According to VASP (PBE), the NV defect (q = −1) in 3C-SiC with one Sn atom in a back position and strain components of +0.5%, +0.5% and 0% has an axial ZFS parameter of 1469 MHz, a rhombic ZFS parameter of 53.2 MHz and an isotropic ¹³C hyperfine coupling constant A_iso at C1 of 56.9 MHz.